DFT results

clean ruthenium (0001) surface, bis(ethylcyclopentadienyl)ruthenium adsorbed on a full inhibitor layer of methoxytrimethylsilane (bound by SiMe3(OMe) → SiC4H11O* + ½ H2; 2.5 per nm²), at a gas pressure of 10 Pa, in a 1.57 nm² simulation cell; transition-state theory on optB88-vdW//r2SCAN+rVV10 (remark: not checked against measurements; with estimated vibrations); log10 of the equilibrium fractional coverage by the intact molecule, ignoring reactions (250 °C) -7.0
the gas-phase reaction W(CH3)6 → W(CH2)(CH3)4 + CH4; CCSD(T)//PBE0-D3(BJ) (remark: not checked against measurements; a species has a lower, rearranged form); reaction enthalpy at 298 K -18.5 kJ/mol
polar orthorhombic (Pca21) ZrO2 with Ca on 3.12% of the cation sites and compensating vacancies on 1.56% of the O sites, (001) film at -2% biaxial strain, one quasi-random Zr31CaO63 cell, uniform polarization reversal through the tetragonal structure; LDA (remark: the same calculation in r2SCAN+rVV10 missed its lab check; real films switch at far lower fields); intrinsic coercive field from the path's steepest slope (forward) 9.1 MV/cm; intrinsic coercive field from the path's steepest slope (backward) 8.7 MV/cm
the reaction HI* → H* + I* on Mo(110) precovered with 6.2 I per nm², 1.12 nm² cell; r2SCAN+rVV10//rev-vdW-DF2 (remark: the same calculation in rev-vdW-DF2 missed its lab check on clean surfaces' barriers; the clean surface's value is doubtful); energy of the transition state less that on the clean surface, both relative to the gas 0.80 eV
a-HfO₂ slab with 6.7 surface OH per nm², full inhibitor layer of pyrrole (bound by pyrrole + OH* → C4H4N* + H2O), lateral cell area 1.19 nm², 3.3 molecules per square nanometre; rev-vdW-DF2//r2SCAN+rVV10 (remark: r2SCAN+rVV10 missed its lab check on layers' densities and losses; one patch of a glass that a learned potential made; the full layer is unfavourable at 200 °C and 100 Pa); mean reaction energy per molecule 0.49 eV; reaction energy of putting back the most weakly held molecule 0.53 eV
α-quartz SiO2 in P3221, Ge on Si's site next to interstitial O, charge -2; r2SCAN; Bader charge of O (one atom 0.6 Å from the defect's centre) -1.48 e; Bader charge of Si (one atom 1.2 Å from the defect's centre) 3.24 e; Bader charge of O (one atom 1.8 Å from the defect's centre) -1.61 e; Bader charge of O (one atom 2.3 Å from the defect's centre) -1.42 e; Bader charge of O (one atom 2.5 Å from the defect's centre) -1.62 e; Bader charge of Si (one atom 2.6 Å from the defect's centre) 3.24 e
the reaction RhCl(CO)2* + Si* → Rh(CO)2* + SiCl* on Rh(111); harmonic transition-state theory on RPBE//rev-vdW-DF2; log10 of the forward rate constant in s⁻¹ (200 °C, per site at unit coverages) 9.3; log10 of the forward rate constant in s⁻¹ (300 °C, per site at unit coverages) 9.9; log10 of the forward rate constant in s⁻¹ (400 °C, per site at unit coverages) 10.3; log10 of the backward rate constant in s⁻¹ (300 °C, per site at unit coverages) 5.0
cubic Ta in Im3̄m, freestanding 0.65-nm-diameter nanowire oriented along the [100] direction, 6-atom repeat unit, axial transport at 300 K; PBEsol + non-self-consistent spin-orbit coupling on rescaled r2SCAN geometries (remark: not checked against measurements); ballistic conductance 7.34 G₀; ballistic conductance per cross-sectional area 1.76 ×10¹⁵ S/m²; ratio to the bulk's ballistic conductance per area 0.944; ratio to the bulk's conductivity (at the same constant relaxation time) 0.760
wurtzite GaN in P63mc, Si on N's site, net spin 1 μB at charge 0 and 0 μB at charge -1; HSE06 (remark: from an extrapolated curve; such barriers missed their lab check, and real ones can be far lower); classical capture barrier from the configuration-coordinate curves (hole capture at charge -1) 0.89 eV
Pca2₁ HfO₂ with Ce on 12.5% of the cation sites, clustered on neighbouring sites, Hf₂₈Ce₄O₆₄ supercell, cell shape and volume relaxed to zero stress; r2SCAN; lattice constant a 5.286 Å; lattice constant b 5.087 Å; lattice constant c 5.120 Å
a-InGaZnO (In:Ga:Zn = 1:1:4), O atom (neighbours Ga at 1.86 Å (which has 4 O), Zn at 2.07 Å (4 O), Zn at 2.09 Å (4 O), In at 2.19 Å (5 O); 2.15 Å from the defect) at an O vacancy (charge 0; the missing O was bonded to 1 In, 1 Ga and 1 Zn; nearest metals In at 1.9 Å, Zn at 2.0 Å, Ga at 2.0 Å, Zn at 3.2 Å and Zn at 3.3 Å); r2SCAN ΔSCF (remark: not checked against measurements; a learned potential made the glass; it may ionize in a larger cell); core-level O 1s binding-energy shift (relative to its element's mean in the defect-free film) 0.44 eV
surface reaction cyclo[CH₂CH₂CH₂CH₂CH₂CH₂CH₂CH](ads) → cyclo[CH₂CH₂CH₂CH₂CH₂CH₂CHCH](ads) + H(ads) on Ir(211); rev-vdW-DF2 (remark: this method missed its lab check); activation barrier from the adsorbed reactant 0.31 eV
elementary step Mo(NH)(OH)* → Mo(OH)N* + H* on β-Mo₂N(001) (Mo/N termination); harmonic transition-state theory on r2SCAN+rVV10//rev-vdW-DF2 (remark: the same calculation in rev-vdW-DF2 missed its lab check on barriers); log10 of the forward rate constant in s⁻¹ (200 °C) 1.0; log10 of the forward rate constant in s⁻¹ (300 °C) 3.2; log10 of the forward rate constant in s⁻¹ (400 °C) 4.7; log10 of the backward rate constant in s⁻¹ (300 °C, per site at unit coverages) 3.4
gas-phase dissociative ionization e⁻ + GeCp(OH) → GeCp⁺ + OH + 2 e⁻; B2GP-PLYP-D3(BJ)//ωB97X-D3(BJ) (remark: not checked against measurements); thermochemical threshold energy at 0 K 9.35 eV
m-Hf₀.₅Zr₀.₅O₂ (001) slab in vacuum (P21/c, 4 cation layers), alternating Hf and Zr planes, bare surfaces; r2SCAN+rVV10 (remark: the same calculation in HSE06 missed its lab check; the k-mesh can miss a band edge); ionisation energy (from the bulk band edge, face with the higher vacuum level) 7.74 eV; ionisation energy (from the bulk band edge, face with the lower vacuum level) 7.69 eV
tetragonal P42/nmc HfO₂ with Gd and Ta substituting 12.5% and 12.5% of the cations, respectively, stress-free, Hf₂₄Gd₄Ta₄O₆₄ SQS supercell, one configuration; HSE06 on r2SCAN+rVV10 geometries (remark: not checked against measurements; 4f levels left out); highest filled level relative to the polar Pca21 phase's (aligned at the anions) -0.07 eV; lowest empty level relative to the polar Pca21 phase's (aligned at the anions) 0.13 eV
monoclinic ZrO2 in P21/c, Re on Zr's site, net spin 2 μB at charge +1 and 3 μB at charge 0; HISS (remark: a lower electronic state was found; the host also self-traps holes; such barriers missed their lab check, and real ones can be far lower); Marcus capture barrier (hole capture at charge 0) 0.42 eV
CCHCHCO adsorbed on Ni(111); optB88-vdW//rev-vdW-DF2 (remark: the same calculation in rev-vdW-DF2 missed its lab check); formation energy (against CH4(g), H2O(g) and H2(g)) 4.95 eV
the reaction NHN* → NH* + N* on N/Ti-terminated TiN(100); optB88-vdW//rev-vdW-DF2 (remark: not checked against measurements); reaction energy (each species adsorbed separately) 0.54 eV
a-InGaZnO (In:Ga:Zn = 1:3:6), O atom (bonded to 1 In and 3 Zn at 1.94 to 2.13 Å), melt-quench model no. 1, without defects; HSE06 on r2SCAN geometries (remark: such values missed their lab check; a learned potential made the glass); quadrupole coupling C_Q of ¹⁷O -2.07 MHz
(010)-oriented β-Ga₂O₃ with a hydroxylated surface, 5.8 terminal and 5.8 bridge-bonded OH per nm², reaction O-H* + SnI4 → O-SnI3* + HI (first ligand exchange), slab model with a 1.37 nm² lateral cell; transition-state theory on ωB97M-V//r2SCAN+rVV10 (remark: r2SCAN+rVV10 missed its lab check on barriers; a higher saddle may lie on the way; the products lie above the transition state); log10 of the rate constant of crossing the barrier in s⁻¹ (from an intermediate, 100 °C) 2.1; log10 of the rate constant of crossing the barrier in s⁻¹ (from an intermediate, 200 °C) 4.4; log10 of the rate constant of crossing the barrier in s⁻¹ (from an intermediate, 300 °C) 6.0; log10 of the rate constant of crossing the barrier in s⁻¹ (from an intermediate, 400 °C) 7.0
the gas-phase dissociation BBr3(SMe2) → BBr2(SMe2) + Br; PBE0-D3(BJ)//ωB97X-D3(BJ) (remark: not checked against measurements); bond dissociation energy at 0 K 3.85 eV
interstitial O in amorphous In-Ga-Zn-O with an In:Ga:Zn atomic ratio of 1:3:2, at a site where it rests at charge 0 as a peroxide ion, with O bonded to Zn at 2.06 Å, In at 2.16 Å, Zn at 2.17 Å, and O bonded to Zn at 1.94 Å, Zn at 1.99 Å; r2SCAN (remark: a learned potential made the glass; not checked against measurements, and a related check on crystals missed; one site in one model); transition level above valence band (0/-2) 0.52 eV
orthorhombic La-Au compound La₂Au in Pnma, relaxed using the r2SCAN functional, b the shortest axis and c the longest; HSE06; ballistic conductance per area (across the (111) plane) 0.394 ×10¹⁵ S/m²